Crystal, Space group, System, Theory, Remark, Result
WPt₃Ag₂, "P4/mmm, No. 123", -, r2SCAN meta-GGA, -, calculated E_gap 0.00 eV
Ca₂Rh₄AlSi₃, "P-4m2, No. 115", "neutral Si vacancy (5-fold site), 40-atom simulation cell", rev-vdW-DF2, -, DOS within ~0.4 eV of EF 0.426 states/eV per atom
Sc₅Fe₂Cu, "Fmmm, No. 69", "neutral Sc vacancy (5-fold site), 32-atom simulation cell", HSE06 hybrid DFT, -, DOS within ~0.4 eV of EF 0.651 states/eV per atom; spin polarisation near the Fermi level -8.47 %; total spin magnetic moment of the cell 8.818 μB; highest spin magnetic moment among all atomic sites 2.809 μB
ordered Mg₀.₁₂₅Zn₀.₈₇₅O, "Cm, No. 8", "neutral Zn vacancy (site 6 of 7), 32-atom supercell, elemental reference states", HSE06 hybrid DFT, doubtful: it includes the strain energy of another functional's geometry, ΔEf 6.79 eV